LiMgAs (P4/nmm, #129), (1 0 0) surface plane, t_film = 11.8 Å by DFT-PBEsol → surface energy 0.86 J m⁻²